Formula & System & Theory & Remark & Transition-state energy referenced to the vapour-phase reactant [eV] \\
\hline
reaction MoH2Cp2* → MoH2(cyclo[CCHCHCHCH])(Cp)* + H* on Mo(110) precovered with 11.4 O per nm² & 1.75 nm² cell & r²SCAN+rVV10//rev-vdW-DF2 & the same calculation in rev-vdW-DF2 missed its lab check on clean surfaces' barriers; the layer has a lower arrangement that the search missed; the barrier may be far too high, as the path may not begin at the reactant's lowest pose & -1.69 \\
reaction Ru(acac)2(CO)2* → Ru(acac)2(CO)* + CO* on Ru(10-15) precovered with 5.9 CO per nm² & 1.69 nm² cell, acac: acetylacetonate & RPBE//rev-vdW-DF2 & any barrier to entering the layer is left out & 2.13 \\
reaction Ir(C2H4)2(Cp)* → Ir(cyclo[CCHCHCHCH])(C2H4)2* + H* on Ir(111) precovered with 5.6 CO per nm² & 1.61 nm² cell & r²SCAN+rVV10//rev-vdW-DF2 & the same calculation in rev-vdW-DF2 missed its lab check on clean surfaces' barriers; any barrier to entering the layer is left out & -0.87 \\
dissociation of adsorbed Rh(CH$_{2}$CHCH$_{2}$)$_{3}$ to adsorbed Rh(CH$_{2}$CHCH$_{2}$)$_{2}$ and CH$_{2}$CHCH$_{2}$ on the Rh(211) surface with NH preadsorbed at a coverage of 7.9 nm⁻² & 1.78 nm² cell & optB88-vdW//rev-vdW-DF2 & the same calculation in rev-vdW-DF2 missed its lab check on clean surfaces' barriers & -1.69 \\